r2SCAN on r2SCAN+rVV10 geometries gives a surface Au atom (bonded to 9 Au, and to Cl of the adsorbate; level with the adsorbate-free surface's top heavy atom; one of 5 alike) beside the adsorbed product of the step MoCl5 → MoCl4* + Cl* on bare Au(111) surface (adsorbed at an areal density of 0.86/nm²) (remark: the real surface's full reconstruction is left out; the product may have lower forms) an Au Bader charge (ground state) of 0.09 e, a Bader charge on Au in the core-hole state, including the charge of the hole of 0.42 e and a highest minus lowest initial-state Au 4f7/2 core-level shift (CLS) among like atoms of 0.17 eV. r2SCAN predicts that Au diffusing by the vacancy mechanism in Nb<sub>2</sub>N (space group P-31m, #162) (on the Nb sublattice, in a pair with one Nb vacancy) has a QTAIM charge of Au in the ground-state configuration of -0.64 e, a μ(Au) in the lowest-energy state of 0 Bohr magnetons, a relaxation volume in the lowest-energy state of -1.7 Å3, a closest Au-N contact in the lowest-energy structure of 2.40 Å and a closest Au-Nb contact in the lowest-energy structure of 2.75 Å. r2SCAN gives Au hopping between interstitial positions in VN (space group P-6m2, #187) a QTAIM charge of Au in the ground-state configuration of 0.12 e, a μ(Au) in the lowest-energy state of 0 Bohr magnetons, a relaxation volume in the lowest-energy state of 26.3 Å3, a closest Au-N contact in the lowest-energy structure of 2.00 Å and a closest Au-V contact in the lowest-energy structure of 2.22 Å.